Simulation summary

ωB97X-D3(BJ) gives the vapor-phase oxidative addition (OA) step Pt(CH₃)₂(CO)₂ + SiH₄ → PtH(SiH₃)(CH₃)₂(CO)₂ an activation entropy at 298 K and 1 bar (from separated reactants, singlet path) of -149.2 J/(mol K) and a zero-point contribution to the activation enthalpy (from separated reactants, singlet path) of 4.9 kJ/mol.